Computed values

At the r²SCAN level, a nickel atom occupying a cobalt lattice site in rhombohedral MoRuCoAl$_9$ in R3, No. 146 (on 1 of 4 sublattice sites) shows a density of states within about 0.4 eV of the Fermi energy of 0.269 states/eV per atom, a near-E$_F$ spin polarization of -20.10 % and a maximum site-projected spin moment of 1.312 μB. At the HSE level, V4SO7 in Imm2 (close pair) shows a density of states within about 0.4 eV of the Fermi energy of 0.107 states/eV per atom, a near-E$_F$ spin polarization of 98.38 %, a cell spin magnetic moment of 6 μB and a maximum site-projected spin moment of 1.503 μB. According to HISS, a platinum atom occupying a silver lattice site (next to 5 Ag, 4 Sc and 1 Ti) in tetragonal ScTiAg$_4$ in P4/mmm, No. 123 (on 1 of 16 sublattice sites) has a density of states within about 0.4 eV of the Fermi energy of 0.294 states/eV per atom, a near-E$_F$ spin polarization of -4.32 %, a cell spin magnetic moment of 3.754 μB and a maximum site-projected spin moment of 1.052 μB. At the r²SCAN level, hexagonal CsPrS$_2$ in P6$_3$/mmc, No. 194 shows a density of states within about 0.4 eV of the Fermi energy of 0.669 states/eV per atom, a near-E$_F$ spin polarization of 100 % and a maximum site-projected spin moment of 1.917 μB. At the TM level, a neutral La interstitial in La10Sn4O3 in I4/mmm (34-atom cell) shows a density of states within about 0.4 eV of the Fermi energy of 0.847 states/eV per atom. According to GGA-PBEsol, a neutral germanium vacancy (site 2 of 6) in trigonal PbSi$_5$Ge$_6$ in P3m1, No. 156 (36-atom supercell) has a density of states within about 0.4 eV of the Fermi energy of 0.182 states/eV per atom. At the GGA-PBEsol level, a scandium atom occupying an iron lattice site (site 1 of 4) in cubic Fe$_{13}$Ge$_3$ in Pm$\bar{3}$m, No. 221 (on 1 of 26 sublattice sites) shows a density of states within about 0.4 eV of the Fermi energy of 1.011 states/eV per atom, a near-E$_F$ spin polarization of 1.76 %, a cell spin magnetic moment of 44.63 μB and a maximum site-projected spin moment of 2.422 μB. At the r2SCAN+rVV10 level, Pd substituting for Ru (site 3 of 4) in Ti2NbRu3 in P4/mmm (16.7% Pd) shows a density of states within about 0.4 eV of the Fermi energy of 0.829 states/eV per atom. According to HSE, a zinc atom occupying a silver lattice site (site 1 of 3) in tetragonal SrAg$_6$As$_2$ in P4/mmm, No. 123 (on 1 of 24 sublattice sites) has a density of states within about 0.4 eV of the Fermi energy of 0.258 states/eV per atom. At the BEEF-vdW level, a molybdenum atom occupying a vanadium lattice site in A15 V$_3$Sn in Pm$\bar{3}$n, No. 223 (with 4.17% molybdenum) shows a density of states within about 0.4 eV of the Fermi energy of 1.369 states/eV per atom. According to GGA-PBEsol, cubic V$_6$AuSi in Pm$\bar{3}$, No. 200 has a density of states within about 0.4 eV of the Fermi energy of 1.303 states/eV per atom, a near-E$_F$ spin polarization of -1.34 % and a maximum site-projected spin moment of 0.148 μB. At the DFT-LDA level, a neutral C interstitial in Ta4Nb3VC8 in P2/m (32-atom cell) shows a density of states within about 0.4 eV of the Fermi energy of 0.360 states/eV per atom. According to HSEsol, a rhodium atom occupying a niobium lattice site (12-fold site) in tetragonal Nb$_5$Te$_4$ in I4/m, No. 87 (on 1 of 15 sublattice sites) (remark: doubtful: the cells may differ in a second way, such as a distortion that only some of them made, so their differences needn't come from the stated change) has a density of states within about 0.4 eV of the Fermi energy of 0.230 states/eV per atom. At the N12 level, a cobalt atom occupying a germanium lattice site in A15 Mo$_3$Ge (with 12.5% cobalt) shows a density of states within about 0.4 eV of the Fermi energy of 0.591 states/eV per atom. At the HSE12s level, a lithium atom occupying a silver lattice site in tetragonal Mg$_2$Sc$_3$Ag in P4/mmm, No. 123 (with 25% lithium) shows a density of states within about 0.4 eV of the Fermi energy of 0.717 states/eV per atom. At the optB88-vdW level, tetragonal W$_{16}$Ge$_4$GaSi$_{27}$ in I4mm, No. 107 shows a density of states within about 0.4 eV of the Fermi energy of 0.178 states/eV per atom.